Formula, Space group, Functional, Result
CaCu2Zn2B, P4/mmm, hybrid DFT (HSE06), lowest optical phonon frequency at Γ (imaginary shown as negative) -91.76 cm⁻¹
GaAlAsSb, "P3m1, #156", DFT (r2SCAN), "lowest optical phonon frequency at Γ (imaginary shown as negative) 42.22 cm⁻¹; Tr(κL)/3 at 300 K 21.08 W/m·K; in-plane (⊥ c) lattice thermal conductivity at 300 K 24.84 W/m·K; c-axis lattice thermal conductivity at 300 K 13.56 W/m·K; κl,avg (300 K, no isotope scattering) 21.44 W/m·K"